Computed values

When NH₃* + F* -> NH₂* + HF* on Co/Si-terminated CoSi (100) is calculated with harmonic transition-state theory on optB88-vdW//rev-vdW-DF2 (remark: the same calculation in rev-vdW-DF2 missed its lab check on barriers), the log10 of the forward rate constant in s⁻¹ at 200 °C, per site at unit coverages is -0.9, the log10 of the forward rate constant in s⁻¹ at 300 °C, per site at unit coverages is 1.5, the log10 of the forward rate constant in s⁻¹ at 400 °C, per site at unit coverages is 3.1 and the log10 of the backward rate constant in site⁻¹ s⁻¹ at 300 °C and unit coverages is 10.9. When Bᵢ in 4H-SiC (net spin 0 μB at charge +1 and 1 μB at charge 0, in a metastable form at charge +1) is calculated with HISS (remark: one charge is never the lowest (negative U); such barriers missed their lab check, and real ones can be far lower), the electron capture barrier Eb (classical, CCD, initial charge state q = +1) is 0.70 eV, the Marcus barrier for electron capture in charge state +1 is 0.40 eV, the classical hole capture barrier at charge 0 from the configuration coordinate diagram is 1.25 eV and the hole capture barrier from Marcus theory (initial charge state 0) is 1.52 eV. We ran RPBE//rev-vdW-DF2 on the dissociation of adsorbed CH₂CO into adsorbed CH₂C and O on Rh(111) (remark: not checked against measurements) and found that its reaction energy with each species adsorbed separately is -0.20 eV. We ran r2SCAN + Boltzmann transport with a constant mean free path on CaZn₂Al₂ intermetallic (space group I4/mmm, no. 139) (r2SCAN structure) (remark: this method missed its lab check) and found that its weak-field ordinary Hall coefficient at 295 K with the magnetic field along the a axis is 1.17 ×10⁻¹⁰ m³/C, its low-field ordinary Hall coefficient RH at 295 K for B ∥ c is 2.48 ×10⁻¹⁰ m³/C and its directional mean of the ordinary Hall coefficient for ωcτ ≪ 1 at 295 K (RH < 0 for electrons) is 1.61 ×10⁻¹⁰ m³/C.